Computed values

crystal, symmetry, method, me* [mₑ]
CsNbCl6, F-43m, SCAN, 2.04